Calculations on Eu2RbBr5 (space group I4/mcm, No. 140) with r²SCAN+rVV10 yield an effective mass of conduction electrons within the a–b plane of 0.68 m_e and an electron effective mass along c of 6.8 m_e.
With r²SCAN+rVV10, we obtain for LiBC2O4F2·2H2O (space group P21/c) an electron effective mass along [010] of 3.0 m_e and an electron effective mass along c of 7.8 m_e.
With r²SCAN+rVV10, we obtain for UCa2Na3Se6 (space group C2/m, No. 12) an electron effective mass along [010] of 3.8 m_e, a m_n* at 5° to the bc-plane normal of 8.6 m_e and an effective mass of electrons at an angle of 5° to the crystallographic c axis of 14 m_e.
With r²SCAN+U, we obtain for UBaTlBr6 (space group P-31c, No. 163) an effective mass of conduction electrons within the a–b plane of 2.8 m_e and an electron effective mass along c of 2.7 m_e.
Calculations on InTl2K3O6 (space group C2/m, No. 12) with DFT-r2SCAN yield an a-axis electron effective mass of 0.31 m_e, an electron effective mass along [010] of 0.31 m_e and an effective mass of electrons along the ab-plane normal of 0.43 m_e.
With r²SCAN+rVV10, we obtain for In2Sr3P4 (space group C2/c, No. 15) an electron effective mass along [010] of 0.28 m_e, an electron effective mass along c of 0.59 m_e and an a-axis electron effective mass of 0.85 m_e.
Calculations on C11H15N3O3 (space group P21, No. 4) with r²SCAN+rVV10 yield an effective mass of electrons at an angle of 2° to the crystallographic a axis of 4.3 m_e, a m_e* at 2° from the ab-plane normal of 34 m_e and an electron effective mass along [010] of 44 m_e.
Calculations on HgBrCl (space group P21/m, No. 11) with r²SCAN+rVV10 yield an electron effective mass along a direction 4° from [101] of 0.23 m_e, an electron effective mass along a direction 9° from [10−1] of 0.62 m_e and an electron effective mass along [010] of 0.63 m_e.
Calculations on AgLaSrTeSe2 (space group Cmcm, No. 63) with r²SCAN+rVV10 yield an a-axis electron effective mass of 0.49 m_e, an electron effective mass along c of 1.3 m_e and an electron effective mass along [010] of 2.3 m_e.
Calculations on BaBe2AsP (space group I4mm) with DFT-r2SCAN yield an effective mass of conduction electrons within the a–b plane of 0.35 m_e and an electron effective mass along c of 3.1 m_e.
Calculations on Ti3MnO8 (space group P63mc, No. 186) with r²SCAN+U yield an effective mass of conduction electrons within the a–b plane of 7.2 m_e and an electron effective mass along c of 4.4 m_e.
With r²SCAN+rVV10, we obtain for ordered Mg0.5Cd0.5Te0.5Se0.5 (space group R3m, No. 160) an effective mass of conduction electrons within the a–b plane of 0.17 m_e and an electron effective mass along c of 0.17 m_e.
Calculations on ZrLaSbO6 (space group P-31c, No. 163) with DFT-r2SCAN yield an effective mass of conduction electrons within the a–b plane of 0.70 m_e and an electron effective mass along c of 5.0 m_e.
Calculations on C14H18N4Se2 (space group P-1, No. 2) with r²SCAN+rVV10 yield an effective mass of electrons (4° from the normal to the a–c plane) of 8.1 m_e and an effective mass of electrons at an angle of 7° to the crystallographic a axis of 9.8 m_e.
With DFT-r2SCAN, we obtain for TlNa2KF6 (space group R3, No. 146) an effective mass of conduction electrons within the a–b plane of 0.91 m_e and an electron effective mass along c of 0.92 m_e.
Calculations on AlGaCoO4 (space group P4122, No. 91) with r²SCAN+U yield an effective mass of conduction electrons within the a–b plane of 0.36 m_e and an electron effective mass along c of 0.37 m_e.